Simulation summary

CH3CC(ads) → CH2CC(ads) + H(ads) on hexagonal MoSi2(10-11) (Si termination) was studied in harmonic transition-state theory on optB88-vdW//rev-vdW-DF2 (remark: the same calculation in rev-vdW-DF2 missed its lab check on barriers), where its log10 of the forward rate coefficient in s⁻¹ at 200 °C equals -0.8, its log10 of the forward rate coefficient in s⁻¹ at 300 °C equals 1.6, its log10 of the forward rate coefficient in s⁻¹ at 400 °C equals 3.3 and its log₁₀(k_−1/s⁻¹), reverse step, per site with θ = 1 for each reacting adsorbate, T = 300 °C equals 6.0. The etch step (*O)SiF3 + HCl(g) + NH3(g) → *OH + NH3(g) + SiClF3(g) (HCl breaking the last Si-O back bond, with NH3 as the proton's relay; once the site has reacted with 2 HF) on amorphous SiO2 slab terminated with OH at an areal density of 4.1 nm⁻² (at the Si that starts bonded to F at 1.56, F at 1.57, F at 1.57 and O at 1.60 Å, whose 1.60 Å bond breaks, 1.45 nm² cell) was studied in HSE06-D3(BJ)//r²SCAN+rVV10 (remark: one patch of a glass that a learned potential made; one site of one small amorphous model; the saddle covers only a later part of the step; the surface is metastable, as it has a lower form), where its calculated E_gap (thin slab, incl. surface states, TS) equals 7.33 eV. An O atom (neighbours Ga at 1.86 Å (which has 5 O), Zn at 1.87 Å (4 O), In at 2.05 Å (5 O); 2.51 Å from the defect) at an O vacancy (charge +2; the missing O was bonded to 2 In and 2 Zn; nearest metals Zn at 2.2 Å, Zn at 2.4 Å, In at 2.5 Å, In at 2.7 Å and Ga at 2.9 Å) in amorphous phase of In-Ga-Zn-O with 2:1:1 cation stoichiometry (1 eV broadening, energy scale calibrated to ZnO's measured peak) was studied in LAK with a full core hole on r²SCAN geometries (remark: such values missed their lab check; a learned potential made the glass; includes a lasting rearrangement of the glass), where its O K-edge absorption onset at a cross section of 0.25 Mb equals 531.49 eV, its center of gravity of the O K-edge absorption from 528 to 548 eV equals 538.95 eV, its 1st peak energy in O K-XANES (of 5 peaks) equals 533.2 eV, its O K-edge absorption peak energy (2nd of 5 peaks) equals 535.6 eV, its O K-edge photoabsorption peak location (no. 3 of 5) equals 537.8 eV and its O K-edge XAS peak position (4th of 5 peaks) equals 541.8 eV. tetragonal TaPd (space group P4/nmm) was studied in RPBE, where its a-axis lattice constant equals 3.331 Å and its lattice parameter c equals 6.147 Å. Within RPBE//r²SCAN+rVV10, the etch step *ReCl4 + *Cl → ReCl5(g) (the Re is an adatom, and takes Cl from the terrace) on Cl-covered Re(0001) (3.8 Cl atoms per nm² on the terrace) (1.05 nm² cell) (remark: not checked against measurements; the open-shell product is less sure) is found to have a reaction energy including product desorption of 2.91 eV and a desorption energy of the gaseous reaction product of 2.74 eV. A C_N-C_Si pair in β-Si3N4 (charge -3, C1 symmetry, atom: one of the defect's two C, with 1 C and 2 Si as neighbours) was studied in r2SCAN (remark: further local modes may be missing), where its highest local vibrational mode (LVM) frequency with only this atom allowed to move equals 1160 1/cm, its ν̃_E (intermediate-stiffness axis, all other atoms fixed) equals 833 1/cm and its Einstein-oscillator wavenumber ν̃_E for one atom vibrating along its axis of smallest force constant in an otherwise rigid lattice equals 478 1/cm. A Zn atom (bonded to 4 O; 3.78 Å from the defect) at an O vacancy holding one H (charge -1; as H on metal; the missing O was bonded to 1 In and 2 Ga; nearest metals Ga at 1.6 Å, In at 2.1 Å, Ga at 2.5 Å, Zn at 3.4 Å and In at 3.5 Å) in low-density amorphous InGaZnO4 (5.53 g/cm³) was studied in r2SCAN (remark: such values missed their lab check; a learned potential made the glass; metals trap two of the electrons, and in HSE06 such forms are almost never as stable as charge +1; includes a lasting rearrangement of the glass), where its C_Q(⁶⁷Zn) equals 18.0 MHz and its η (EFG) equals 0.68. The reaction SiH4(g) + Cl* → H* + SiH3Cl(g) (exchange with a surface group; the two bonds swap partners) at a surface Si atom on Cl-passivated Si0.75Ge0.25(001)-(2×1) strained to the Si lattice constant (−1.0%) (2.36 nm² cell) was studied in rev-vdW-DF2//r²SCAN+rVV10 (remark: not checked against measurements; includes a rearrangement after desorption; one random arrangement of the alloy), where its energy cost of desorbing the gaseous product from the surface equals -0.07 eV.